Computed values

Ba3Ca3Bi2SbH3 (space group R32)
functional: PBEsol
polycrystalline longitudinal elastic wave velocity vl: 3.259 km s⁻¹
S-wave velocity of the polycrystalline material: 1.770 km s⁻¹
ΘD (elastic): 193.7 K

Co4SbAs3S4 (space group P1)
functional: PBEsol
polycrystalline longitudinal elastic wave velocity vl: 6.625 km s⁻¹
S-wave velocity of the polycrystalline material: 4.016 km s⁻¹
ΘD (elastic): 543.1 K

monoclinic HgCdZn2S3Se (space group Pm)
functional: PBEsol
polycrystalline longitudinal elastic wave velocity vl: 4.106 km s⁻¹
S-wave velocity of the polycrystalline material: 2.000 km s⁻¹
ΘD (elastic): 236.3 K

cubic SnZnCaBa (space group F-43m)
functional: PET-OMat-S (machine-learned potential)
polycrystalline longitudinal elastic wave velocity vl: 3.253 km s⁻¹
S-wave velocity of the polycrystalline material: 1.821 km s⁻¹
ΘD (elastic): 189.1 K

monoclinic Al2Ga2InP5 (space group Cm)
functional: PBEsol
polycrystalline longitudinal elastic wave velocity vl: 6.245 km s⁻¹
S-wave velocity of the polycrystalline material: 3.519 km s⁻¹
ΘD (elastic): 421.1 K

SrAu5 (space group F-43m)
functional: PBEsol
polycrystalline longitudinal elastic wave velocity vl: 3.267 km s⁻¹
S-wave velocity of the polycrystalline material: 1.496 km s⁻¹
ΘD (elastic): 185.4 K

MgCd2ZnS4 (space group P-42m)
functional: LDA
polycrystalline longitudinal elastic wave velocity vl: 4.865 km s⁻¹
S-wave velocity of the polycrystalline material: 2.281 km s⁻¹
ΘD (elastic): 273.2 K

W2GeSi3 (space group C2)
functional: PBEsol
polycrystalline longitudinal elastic wave velocity vl: 5.926 km s⁻¹
S-wave velocity of the polycrystalline material: 3.275 km s⁻¹
ΘD (elastic): 453.7 K

tetragonal WMo5Nb2Ta4 (space group I4/mmm)
functional: PBEsol
polycrystalline longitudinal elastic wave velocity vl: 5.195 km s⁻¹
S-wave velocity of the polycrystalline material: 2.543 km s⁻¹
ΘD (elastic): 335.2 K

Y2Ir6B (space group Fm-3m)
functional: SevenNet-l3i5 (machine-learned potential)
polycrystalline longitudinal elastic wave velocity vl: 4.072 km s⁻¹
S-wave velocity of the polycrystalline material: 1.780 km s⁻¹
ΘD (elastic): 238.8 K

LuNi4Ga (space group F-43m)
functional: PET-OMat-S (machine-learned potential)
polycrystalline longitudinal elastic wave velocity vl: 4.630 km s⁻¹
S-wave velocity of the polycrystalline material: 2.269 km s⁻¹
ΘD (elastic): 319.4 K

cubic AlMgAu6 (space group Fm-3m)
functional: EAM (force field)
polycrystalline longitudinal elastic wave velocity vl: 3.417 km s⁻¹
S-wave velocity of the polycrystalline material: 1.337 km s⁻¹
ΘD (elastic): 174.6 K

cubic RuNbWV (space group F-43m)
functional: PET-OMAD-S (machine-learned potential)
polycrystalline longitudinal elastic wave velocity vl: 5.546 km s⁻¹
S-wave velocity of the polycrystalline material: 2.873 km s⁻¹
ΘD (elastic): 390.0 K

monoclinic GaNa4I3Cl2 (space group Cm)
functional: PBEsol
polycrystalline longitudinal elastic wave velocity vl: 3.039 km s⁻¹
S-wave velocity of the polycrystalline material: 1.678 km s⁻¹
ΘD (elastic): 181.3 K

BaCa3Ag4Sn4 (space group C2)
functional: PBEsol
polycrystalline longitudinal elastic wave velocity vl: 3.735 km s⁻¹
S-wave velocity of the polycrystalline material: 2.075 km s⁻¹
ΘD (elastic): 235.0 K

orthorhombic Al3BP2As2 (space group Pmm2)
functional: r2SCAN
polycrystalline longitudinal elastic wave velocity vl: 7.187 km s⁻¹
S-wave velocity of the polycrystalline material: 4.164 km s⁻¹
ΘD (elastic): 513.0 K

Na3TaS4 (space group P-43m)
functional: PET-MAD-S 1.6 (machine-learned potential)
polycrystalline longitudinal elastic wave velocity vl: 3.188 km s⁻¹
S-wave velocity of the polycrystalline material: 1.892 km s⁻¹
ΘD (elastic): 181.4 K

cubic YLa3O (space group Pm-3m)
functional: HSE06
polycrystalline longitudinal elastic wave velocity vl: 3.815 km s⁻¹
S-wave velocity of the polycrystalline material: 2.120 km s⁻¹
ΘD (elastic): 231.3 K

cubic PtCo3 (space group Pm-3m)
functional: EAM (force field)
polycrystalline longitudinal elastic wave velocity vl: 4.522 km s⁻¹
S-wave velocity of the polycrystalline material: 2.049 km s⁻¹
ΘD (elastic): 301.6 K

cubic PtNi3Si8 (space group Pm-3m)
functional: r2SCAN
polycrystalline longitudinal elastic wave velocity vl: 6.122 km s⁻¹
S-wave velocity of the polycrystalline material: 2.810 km s⁻¹
ΘD (elastic): 393.2 K

tetragonal Ni2Pt4ZrHf (space group I4/mmm)
functional: PBEsol
polycrystalline longitudinal elastic wave velocity vl: 4.856 km s⁻¹
S-wave velocity of the polycrystalline material: 2.624 km s⁻¹
ΘD (elastic): 354.5 K

orthorhombic RhIrSr2N2 (space group Pmmm)
functional: PBEsol
polycrystalline longitudinal elastic wave velocity vl: 4.969 km s⁻¹
S-wave velocity of the polycrystalline material: 2.703 km s⁻¹
ΘD (elastic): 342.4 K

cubic Zn3PdN (space group Pm-3m)
functional: SevenNet-l3i5 (machine-learned potential)
polycrystalline longitudinal elastic wave velocity vl: 5.080 km s⁻¹
S-wave velocity of the polycrystalline material: 2.139 km s⁻¹
ΘD (elastic): 301.4 K

orthorhombic WTiN (space group Imma)
functional: PBEsol
polycrystalline longitudinal elastic wave velocity vl: 6.217 km s⁻¹
S-wave velocity of the polycrystalline material: 3.365 km s⁻¹
ΘD (elastic): 491.7 K

cubic AgLuMg2 (space group F-43m)
functional: PET-OMAD-S (machine-learned potential)
polycrystalline longitudinal elastic wave velocity vl: 3.511 km s⁻¹
S-wave velocity of the polycrystalline material: 1.736 km s⁻¹
ΘD (elastic): 210.3 K

Ca6Ni3PdRh2 (space group Immm)
functional: PBEsol
polycrystalline longitudinal elastic wave velocity vl: 4.147 km s⁻¹
S-wave velocity of the polycrystalline material: 1.901 km s⁻¹
ΘD (elastic): 237.9 K

monoclinic W2MoN3 (space group Cm)
functional: PBEsol
polycrystalline longitudinal elastic wave velocity vl: 6.724 km s⁻¹
S-wave velocity of the polycrystalline material: 3.586 km s⁻¹
ΘD (elastic): 553.2 K

monoclinic Ir3CoGe4 (space group Pm)
functional: PBEsol
polycrystalline longitudinal elastic wave velocity vl: 4.492 km s⁻¹
S-wave velocity of the polycrystalline material: 2.157 km s⁻¹
ΘD (elastic): 294.1 K

VRu3B (space group Pm-3m)
functional: SevenNet-0 (machine-learned potential)
polycrystalline longitudinal elastic wave velocity vl: 5.854 km s⁻¹
S-wave velocity of the polycrystalline material: 2.868 km s⁻¹
ΘD (elastic): 407.0 K

In3GaAlAs2Sb3 (space group Cm)
functional: PBEsol
polycrystalline longitudinal elastic wave velocity vl: 3.997 km s⁻¹
S-wave velocity of the polycrystalline material: 2.209 km s⁻¹
ΘD (elastic): 237.2 K

monoclinic Ca2Sr2BaTe5 (space group C2/m)
functional: r2SCAN
polycrystalline longitudinal elastic wave velocity vl: 3.736 km s⁻¹
S-wave velocity of the polycrystalline material: 2.185 km s⁻¹
ΘD (elastic): 216.9 K

orthorhombic AlGa2InSb4 (space group Amm2)
functional: PBEsol
polycrystalline longitudinal elastic wave velocity vl: 3.973 km s⁻¹
S-wave velocity of the polycrystalline material: 2.219 km s⁻¹
ΘD (elastic): 236.2 K